Compound  Symmetry  Functional  Remark  Enthalpy of formation [eV/atom]
SnPb3Se4  Cm  PET-OMat-S (machine-learned potential)  doubtful: it includes the strain energy of another functional's geometry  -0.53
GaZnMn2  Fm-3m, no. 225  r²SCAN+rVV10  -  -0.19